First-principles data

When the reaction Mo(C6H6)(CO)3* → Mo(CO)3* + C6H6* on Mo(110) precovered with 11.4 O per nm² (1.75 nm² cell) is calculated with harmonic transition-state theory on rev-vdW-DF2 (remark: this method missed its lab check on clean surfaces' barriers; the layer rearranges into a higher form than its reference, and a lower one may exist; the layer has a lower arrangement that the search missed; the surface itself rearranges; only an estimate, as no saddle converged), the log10 of the forward rate constant in s⁻¹ at 200 °C is -13.5, the log10 of the forward rate constant in s⁻¹ at 300 °C is -8.8, the log10 of the forward rate constant in s⁻¹ at 400 °C is -5.5 and the log10 k_b (s⁻¹ per site, unit coverages) at 300 °C is -8.3.